We ran hybrid DFT (HSE06) on RbO2H in #36 and found that its calculated smallest direct gap is 4.99 eV.